First-principles data

Task: estimate the PBE+D3(BJ) result for NbCl5 (space group Cmcm).
Answer: energy relative to the I4/m structure 336.6 meV/atom

Task: estimate the MS2 result for Li6NBr3 (space group I4/m) (started as Cm).
Answer: energy relative to the I4/m structure 0.000 meV/atom

Task: estimate the vdW-DF2 result for nickel(IV) oxide (space group P63/mmc).
Answer: energy relative to the I4/m structure -32.64 meV/atom

Q: What does LDA (VWN) give for tetragonal lead titanium oxide (remark: doubtful: it includes the strain energy of another functional's geometry)?
A: The energy relative to the I4/m structure is -24.57 meV/atom.

Task: estimate the PET-OMat-S (machine-learned potential) result for WCdSr2O6 (space group Imm2).
Answer: energy relative to the I4/m structure 55.15 meV/atom

Task: estimate the LDA+U result for VO2 (space group Fm-3m) (remark: doubtful: it includes the strain energy of another functional's geometry).
Answer: energy relative to the I4/m structure 162.1 meV/atom

Q: What does r2SCAN meta-GGA give for TiZrSr2O6 (space group P4mm) (remark: doubtful: it includes the strain energy of another functional's geometry)?
A: The energy relative to the I4/m structure is 29.37 meV/atom.